First-principles data

As_Te in ZnTe (space group P6422, no. 181) was studied in a hydrogen-like model (on r2SCAN+rVV10's band mass) (remark: a hydrogen-like estimate), where its defect's acceptor level, above the valence-band top equals 0.02 eV and its defect's deepest level, from the nearer band edge equals 0.02 eV.